Compound & Symmetry & Theory & Remark & Result \\
\hline
Sb$_2$Se$_3$S & Cm, No. 8 & r²SCAN+D3(BJ) & - & hole effective mass m$_h$* harmonically averaged over directions 0.369 m_0; maximum zone-centre vibrational frequency of the computational cell 326.2 1/cm; mixing energy relative to SbSe$_2$ and SbS$_2$ in the C2/m structure -6.824 meV/atom \\
InZrY & I4mm, No. 107 & DFT-PBEsol & - & room-temperature resistivity 41.1 uOhm cm \\
PtTe$_2$ & Fd$\bar{3}$m, No. 227 & DFT (r2SCAN) & without LO-TO splitting & highest optical phonon frequency at Γ 178 1/cm \\
Cu$_2$OSe & Cc, No. 9 & DFT (r2SCAN) & - & near-Fermi-level density of states (DOS, window half-width ≈ 0.2 eV) 0.857 states/eV per atom \\